DFT results

When Si42Te58 glass is calculated with r²SCAN with HSE06's shift (remark: a learned potential made the glass), the refractive index at 1550 nm is 3.008. We ran r²SCAN with HSE06's shift on Ge7Si21Te72 glass (remark: a learned potential made the glass) and found that its refractive index at 1550 nm is 3.320. When Ge39As26Se35 glass is calculated with r²SCAN with HSE06's shift (remark: a learned potential made the glass), the refractive index at 1550 nm is 3.732. When Ge36As13Te23Se28 glass is calculated with r²SCAN with HSE06's shift (remark: a learned potential made the glass), the refractive index at 1550 nm is 3.559. We ran r²SCAN with HSE06's shift on Ag9Ge25Sb11Te55 glass (remark: a learned potential made the glass) and found that its refractive index at 1550 nm is 4.889. When In18Ge30Te52 glass is calculated with r²SCAN with HSE06's shift (remark: a learned potential made the glass), the refractive index at 1550 nm is 4.440. We ran r²SCAN with HSE06's shift on amorphous Ge17As8Te75 (remark: a learned potential made the glass) and found that its refractive index at 1550 nm is 4.303. We ran r²SCAN with HSE06's shift on Ag19Si11Te70 glass (remark: a learned potential made the glass) and found that its refractive index at 1550 nm is 4.500. We ran r²SCAN with HSE06's shift on Ge22As43Te35 glass (remark: a learned potential made the glass) and found that its refractive index at 1550 nm is 4.221. When Ge33Se67 glass is calculated with r²SCAN with HSE06's shift (remark: a learned potential made the glass), the refractive index at 1550 nm is 2.484. We ran r²SCAN with HSE06's shift on Ge24Sb37Se39 glass (remark: a learned potential made the glass) and found that its refractive index at 1550 nm is 4.250. When Ga16Ge18Te35S31 glass is calculated with r²SCAN with HSE06's shift (remark: a learned potential made the glass), the refractive index at 1550 nm is 3.301.